Simulation summary

[PBEsol ΔSCF on r2SCAN+rVV10 geometries] amorphous HfO2 surface at a coverage of 6.7 OH per nm², Zr atom (in C6H18N3Zr; bonded to 3 N, and to 3 O of the surface) of the adsorbed product of the step O-H* + Zr(NMe2)4 → O-Zr(NMe2)3* + HNMe2, θ = 0.84 nm⁻² (remark: not checked against measurements; one small patch, and a learned potential made the glass; the product may have lower forms; less sure for a transition metal in a compound): core-level Zr 3d5/2 binding-energy shift (relative to Zr bonded to 4 N in gaseous Zr(NMe2)4) = -0.35 eV
[r2SCAN ΔSCF on r2SCAN+rVV10 geometries] hydroxylated (-111) face of monoclinic-phase ZrO2 bearing 4.5 bridging OH groups per square nanometer, surface Zr atom (bonded to 6 O, and to F of the adsorbate; 1.2 Å below the adsorbate-free surface's top heavy atom) beside reacted CF2 (split into CHFO (with OH from the slab, on Zr) and F (on Zr)), θ = 0.75 nm⁻² (remark: its lab check passed, but had no case like this; other products may be lower; less sure for a transition metal in a compound): core-level Zr 3d5/2 binding-energy shift (relative to the substrate's own line) = 0.27 eV, initial-state part of the Zr 3d5/2 shift (relative to the substrate's own line) = 0.05 eV, final-state (screening) part of the Zr 3d5/2 shift (relative to the substrate's own line) = 0.22 eV
[r2SCAN ΔSCF on r2SCAN+rVV10 geometries] (OH + H)/Si0.5Ge0.5(100) (Si–OH and Ge–H on each dimer, alternate sides of the row), Zr atom (in C11H24N3Zr; bonded to 3 N and 5 C, and to O of the surface) of reacted ZrCp(NMe2)3 (turned into C11H24N3Zr (with H from the slab, on O)), θ = 0.82 nm⁻² (remark: not checked against measurements; one random arrangement of the alloy; other products may be lower; less sure, as electrons probably drifted into a level that the hole pulls down; less sure for a transition metal in a compound): core-level Zr 3d5/2 binding-energy shift (relative to Zr bonded to 3 N and 5 C in gaseous ZrCp(NMe2)3) = -0.28 eV, final-state (screening) part of the Zr 3d5/2 shift (relative to Zr bonded to 3 N and 5 C in gaseous ZrCp(NMe2)3) = -1.16 eV
[PBEsol ΔSCF on r2SCAN+rVV10 geometries] amorphous Al2O3 surface at a coverage of 7.2 OH per nm², Zr atom (bonded to 3 N and 5 C) of intact adsorbed ZrCp(NMe2)3, θ = 0.45 nm⁻² (remark: not checked against measurements; one small patch, and a learned potential made the glass; the surface is metastable, as it has a lower form; at best metastable, as a reacted form is lower; a bond of the surface opens; less sure for a transition metal in a compound): core-level Zr 3d5/2 binding-energy shift (relative to Zr bonded to 3 N and 5 C in gaseous ZrCp(NMe2)3) = 0.89 eV
[PBEsol ΔSCF on r2SCAN+rVV10 geometries] α-cristobalite SiO2(101) with 4.9 single silanols per nm², Zr atom (in C9H17N2O3Zr; bonded to 2 N and 5 C, and to O of the surface) of the adsorbed product of the step O-Zr(C5H5)(NMe2)2* + O3 → O-Zr(C5H5)(NMe2)(NMeCH2-OOOH)* (earlier: ZrCp(NMe2)3 binds at O-H and loses NMe2 as HNMe2), coverage 0.61 per nm² (remark: not checked against measurements; the product may have lower forms; less sure for a transition metal in a compound): core-level Zr 3d5/2 binding-energy shift (relative to Zr bonded to 3 N and 5 C in gaseous ZrCp(NMe2)3) = 1.17 eV